Calculated properties

MgAg₂HfTe₄ (space group I4̄2m) was studied in DFT-r2SCAN, where its V/N equals 33.5 Å3/atom. Within mBEEF, SrGaN (space group P4/nmm) (-2% uniaxial deformation along [100]) is found to have a density of states within about 0.2 eV of the Fermi energy of 0.168 states/eV per atom, an energy relative to the unstrained structure of 1.730 meV/atom and a uniaxial stress (+ tensile, − compressive) of -1.280 GPa. Within r²SCAN+rVV10, CaGeBr₄ (space group C2/m) (with the lattice vectors of CaGeCl₄) is found to have a theoretical energy band gap of 2.62 eV. Within GAM, Y₆SnGeC₂ (space group Fm3̄m) is found to have a V/N of 23.2 Å3/atom.